First-principles data

GaMoO3 (space group C2/c)
functional: r2SCAN+U shifted to the HSE06 gap
calculated onset energy in excess of the band gap Eg: 0.78 eV
lowest photon energy with direct absorption coefficient α_dir ≥ 10 μm⁻¹: 4.44 eV
589 nm absorption coefficient due to k-conserving transitions: 0.00 per μm
ideal PCE at 0.5 μm absorber thickness (direct transitions only): 4.6 %

Tm2S3 (space group P21/m)
functional: r2SCAN shifted to the HSE06 gap
remark: 4f levels left out
calculated onset energy in excess of the band gap Eg: 0.62 eV
lowest photon energy with direct absorption coefficient α_dir ≥ 10 μm⁻¹: 3.77 eV
589 nm absorption coefficient due to k-conserving transitions: 0.019 per μm
ideal PCE at 0.5 μm absorber thickness (direct transitions only): 8.5 %